Computed values

compound, theory, remark, log10 of the compensating charge per cm³
"zinc-doped GaAs with a dopant concentration of 10^18 cm⁻³, annealed at 350 °C after growth at 1000 °C, an anion share of 0 and a hydrogen partial pressure of 10^−3.5 bar", r2SCAN, an upper limit, 12